Computed values

| Crystal | Space group | Case | Method | Remark | Result | experimental value |
|---|---|---|---|---|---|---|
| orthorhombic perovskite KNbO$_{3}$ | - | neutral oxygen vacancy (V$_\text{O}$) (6-fold site), 30 atoms/cell | HSEsol | - | calculated maximum gap around the Fermi energy 2.764 eV; calculated energy gap between occupied and unoccupied states 0.000 eV | - |
| ordered In$_{0.6}$Ga$_{0.4}$As$_{0.2}$Sb$_{0.8}$ | R3m, rhombohedral | - | PET-OMAD-S (machine-learned potential) | - | bulk modulus B 44 GPa | - |
| CaMg | Cmmm, orthorhombic | (100) facet, d$_{slab}$ = 5.9 Å | MEAM (force field) | - | specific surface energy 0.62 J/m2 | - |
| CoCu | P$\bar{6}$m2, hexagonal | - | DFT-r2SCAN | doubtful: it includes the strain energy of another functional's geometry | ΔH$_{f}$ 0.12 eV per atom | - |
| ordered ZnS$_{0.8}$Se$_{0.2}$ | Cm, monoclinic | (010) facet, d$_{slab}$ = 7.7 Å | DFT-PBEsol | - | specific surface energy 0.48 J/m2 | - |
| MgSn$_{3}$Zn$_{2}$O$_{6}$ | Pm, monoclinic | neutral native oxygen interstitial (O$_\text{i}$), 24 atoms/cell | vdW-DF-C09 | - | calculated maximum gap around the Fermi energy 1.187 eV; calculated energy gap between occupied and unoccupied states 1.187 eV | - |
| CaBe2CS | P3m1 | As substituting for S, under +1.2% of biaxial strain in the (0001) plane (on the ordered crystal's own axes), 1 in 6 | DFT-PBE | - | calculated maximum gap around the Fermi energy 1.125 eV; calculated energy gap between occupied and unoccupied states 0.000 eV | - |
| ordered Rb$_{0.5}$K$_{1.5}$SeBr$_{3}$Cl$_{3}$ | R3m, rhombohedral | - | PBE+D3(BJ) | - | ΔH$_{f}$ -1.21 eV per atom | - |
| AgGaO$_{2}$ | P3m1, trigonal | - | DFT-PBE | - | mean Fermi speed 1.284 10⁵ m/s; modulus of rigidity (Hill average) 20.24 GPa; VRH Young's modulus 56.40 GPa; second-order elastic constant C$_{11}$ 116.8 GPa; second-order elastic constant C$_{12}$ 68.11 GPa; second-order elastic constant C$_{13}$ 62.67 GPa | - |
| gamma-Ni$_{2}$SiO$_{4}$ | - | antimony substitutional on nickel (Sb$_\text{Ni}$), 1 out of 8 | DFT-PBE | - | net spin magnetization integrated over the cell 13 μ_B; maximum local spin moment 1.565 μ_B | - |
| W$_{2}$MoGe$_{2}$Si$_{4}$ | Fmm2, orthorhombic | - | DFT-PBEsol | - | mean atomic volume 13.9 Å3/atom | - |
| Mo3Se2S4 | - | neutral S-on-Se antisite in a sheet, 36-atom cell | vdW-DF2 | doubtful | electron affinity χ 4.38 eV | - |
| TaNb3AsP3 | Cm | - | DFT-r2SCAN | - | calculated energy gap 0.00 eV | - |
| Lu2CoRu5B4 | Cmmm | - | DFT-PBE | - | density of states N(E) averaged over approximately E$_{F}$ ± 0.4 eV 0.642 states/eV per atom | - |
| ordered In$_{0.5}$Al$_{1.5}$O$_{3}$ | R3, rhombohedral | tin substitutional on indium (Sn$_\text{In}$), 1 out of 4 | DFT-PBEsol | - | unit cell dimension a 4.981 angstrom; unit-cell parameter c 13.32 angstrom; mean distance between the dopant and its 6 nearest neighbours 2.221 angstrom; relative variation of the volume per atom 0.653 % | - |
| InGaAlN$_{3}$ | P3m1, trigonal | neutral gallium vacancy (V$_\text{Ga}$) (site 2 of 2), 36 atoms/cell | DFT-PBEsol | doubtful: the moment doesn't fit the electron count, so bands are partly filled on this k-mesh | net spin magnetization integrated over the cell 2.127 μ_B; maximum local spin moment 0.536 μ_B | - |
| wurtzite MgTe | - | (11$\bar{2}$0) facet, d$_{slab}$ = 13.7 Å | DFT-r2SCAN | - | ionization potential (IP) 6.16 eV | - |
| Al6P4SbAs | Cm | - | PBE+D3(BJ) | - | mean atomic volume 22.1 Å3/atom | - |
| PdPtCl4 | Pc | sheet, 2 layers | HSE06@PBE | - | electron affinity χ 4.95 eV | - |
| tetragonal WSi2 | I4/mmm | neutral W vacancy, under -0.5% of biaxial strain in the (001) plane, 27-atom cell, W-rich | PET-MAD-S 1.6 (machine-learned potential) | - | formation energy E$_{f}$ 3.60 eV | - |
| B27 FeB | - | (001) facet, d$_{slab}$ = 6.0 Å | DFT (LDA) | - | magnetic moment per atom 0.85 μ_B/atom | - |
| NaSb | P21/c | (001) surface, 5.5 Å film | DFT-PBEsol | - | electron affinity χ 2.46 eV | - |
| ZB GaAs | - | (110) facet, d$_{slab}$ = 22.0 Å | DFT-PBE | - | electron affinity χ 3.99 eV | electron affinity 4.07 eV (single crystal, (110) face, photoelectric threshold minus gap) |
| IrNiAs | P4/nmm, tetragonal | neutral antisite arsenic on the iridium sublattice (As$_\text{Ir}$), 24 atoms/cell | DFT-PBEsol | - | average outward displacement of the defect's nearest neighbors 0.029 angstrom; maximum atomic displacement in the host lattice 0.276 angstrom | - |